{"formula": "indium gallium aluminum nitride In5GaAlN7", "sg": "R3m, no. 160", "xc": "PBE0+D4", "calculated widest gap near the Fermi level [eV]": 1.570, "calculated gap between filled and empty levels [eV]": 1.570}
{"formula": "rubidium zinc nickel chloride Rb2ZnNiCl6", "sg": "P-3, no. 147", "xc": "r²SCAN", "calculated widest gap near the Fermi level [eV]": 2.466, "calculated gap between filled and empty levels [eV]": 2.466}
{"formula": "MgCd2Zn3O6", "sg": "C222", "case": "neutral Cd-on-Zn antisite (site 2 of 2), 24-atom cell", "xc": "HSEsol", "calculated widest gap near the Fermi level [eV]": 1.871, "calculated gap between filled and empty levels [eV]": 1.871}
{"formula": "sphalerite (ZnS)", "case": "neutral vacancy on the zinc sublattice, 32-atom cell", "xc": "GGA-PBE", "remark": "doubtful: the moment doesn't fit the electron count, so bands are partly filled on this k-mesh", "calculated widest gap near the Fermi level [eV]": 2.618, "calculated gap between filled and empty levels [eV]": 0.000, "experiment": "undoped ZnS (sphalerite, F-43m): band gap = 3.6 eV"}
{"formula": "GeSi3O8", "sg": "P2/m", "xc": "HSE06@PBE", "calculated widest gap near the Fermi level [eV]": 5.516, "calculated gap between filled and empty levels [eV]": 5.516}
{"formula": "hafnium titanium oxide HfTiO4", "sg": "C2/m, no. 12", "xc": "GGA-PBE", "calculated widest gap near the Fermi level [eV]": 3.202, "calculated gap between filled and empty levels [eV]": 3.202, "experiment": "HfTiO4 (orthorhombic, Pbcn): optical gap = 3.42 eV (film, annealed, indirect allowed transition, XPS Hf:Ti 0.38:0.62, optical absorption)"}
{"formula": "SnGe5N8", "sg": "R-3m", "case": "O substituting for N (next to 4 Ge), 1 in 16", "xc": "PBE+D3", "calculated widest gap near the Fermi level [eV]": 0.914, "calculated gap between filled and empty levels [eV]": 0.000}
{"formula": "BiNaF2Br2", "sg": "P4mm, no. 99", "case": "under +2% of biaxial strain in the (001) plane", "xc": "GGA-PBEsol", "calculated widest gap near the Fermi level [eV]": 1.625, "calculated gap between filled and empty levels [eV]": 1.625}